compound; symmetry; system; functional; nuclear quadrupole coupling constant CQ of ⁷³Ge [MHz]; Voronoi atomic spin population ρ [electrons]
rutile germanium dioxide; P42/mnm, tetragonal; chromium substituting for germanium (Cr_{Ge}), charge -1, spin 3/2, about D2h symmetry, nucleus: Ge with 6 O at 1.86 to 1.94 Å, 3.41 Å from the atom with the most spin, mean of 4 alike; r2SCAN on HSE06 geometries; 11.1; 0.003